Computed values

Formula; Symmetry; Case; Functional; Result; lab value
MoSn2; P6222; -; optB88-vdW; computed minimum direct energy gap 0.344 eV; -
Ti2N; I41/amd; (001) surface, 6.5 Å film; PET-OMat-S (machine-learned potential); γ_surf 1.83 J m-2; -
Lu; P63/mmc; (0001) surface, 8.2 Å film; MS2; vacuum work function 3.45 eV; Lu (hcp, P63/mmc): work function = 3.3 eV
orthorhombic Ag2Cd; #71; (001) surface, t_film = 9.0 Å; PET-OMat-S (machine-learned potential); γ_surf 0.82 J m-2; -
hexagonal ZrTi2; #187; Ta(Zr), on 1 of 12 sublattice sites; r²SCAN; density of states N(E) averaged over approximately EF ± 0.4 eV 1.078 states/eV per atom; -
monoclinic Ga2AlBP4; #8; -; PET-MAD-S 1.6+D3(BJ) (machine-learned potential); V/N 17.7 Å³/atom; -
monoclinic MgSiO3; #12; -; GGA-PBEsol; bulk modulus B0 137 GPa; MgSiO3 (perovskite, Pnma): bulk modulus = 264 GPa (298 K, adiabatic, Brillouin scattering)
monoclinic CsRbIn2Te4; #5; P(Te) (site 2 of 2), on 1 of 16 sublattice sites; GGA-PBEsol; "total spin magnetic moment of the cell 1 μ_B; maximum spin magnetic moment on a single atom 0.350 μ_B"; -